Compound & System & Theory & Remark & N–O stretching force constant for the nearest O atom [eV/Å²] & N–Mg stretching force constant for the 2 nearest Mg neighbors [eV/Å²] & N–Mg stretching force constant for the 3rd nearest Mg atom [eV/Å²] & Spring constant along the line from nitrogen to the 4th closest magnesium atom [eV/Å²] \\
\hline
MgO (magnesium oxide) & interstitial nitrogen atom, net charge -1 e & PBEsol & rough, as an atom is too loosely held to be harmonic & 28.0 & 12.7 & 6.6 & 2.5 \\